LDA predicts that an isolated sheet of FeBr2 (bilayer, parallel stacking, Br over Br) has a DOS within ~0.2 eV of E_F of 1.077 states/eV per atom, a spin polarization P close to the Fermi level of -100 % and a largest local spin magnetic moment μ_spin of 3.441 Bohr magnetons.

BLYP predicts that a sheet of WSeTe (two layers, turned 180°, Te over W) (remark: doubtful) has an ionisation energy of 5.14 eV.

r2SCAN predicts that a sheet of HfSe2 has a computed direct band gap of 1.777 eV.

r²SCAN+D3(BJ) predicts that an isolated sheet of AsSbSe2Te (double layer, interlayer rotation 180°, Se at the Te top site) (remark: doubtful) has an ionisation energy of 5.37 eV.

rVV10 gives an isolated sheet of Bi2Te2S (parallel-stacked bilayer, Te on top of S) an ionisation energy of 5.31 eV.

LDA gives K4Cl2IBr (P2/c) (m/n superlattice, m = 2, n = 2) a cell volume per atom of 32.0 A^3/atom.

PET-OMAD-S (machine-learned potential) predicts that K2CdPbPSb (Pm) (m/n superlattice, m = 1, n = 1) has a modulus of rigidity (Hill average) of 9.81 GPa, a Hill Young's modulus E_H of 25.32 GPa, a ν_H of 0.290, a speed of sound (longitudinal, polycrystalline) of 2.724 km/s, a polycrystalline transverse sound velocity of 1.481 km/s and a θ_D from elastic constants of 151.7 K.

PBE gives a sheet of VTe2 (two layers, parallel, Te over a hollow) a net magnetization of 0.31 Bohr magnetons per atom.